Within GW (G0W0 from HSE06), Pm2O3 (Ia-3) (start: HSE06) (remark: 4f levels left out) is found to have a calculated band gap of 6.07 eV. Within DFT (r2SCAN), Ba3Ru2O9 (R-3c) is found to have a contrast of the reflectance between polarisations at 633 nm of 5 points, a mean ε2 of the transitions between bands from 800 to 2500 nm of 0.7, a mean absorption of a small sphere in water from 700 to 1350 nm of 1.06 μm² per μm³ and a mean absorption of a small sphere in water from 400 to 700 nm of 7.7 μm² per μm³.